First-principles data

- TaPbPCl in P3m1, sheet, 2 layers: rSCAN calculated bandgap 0.00 eV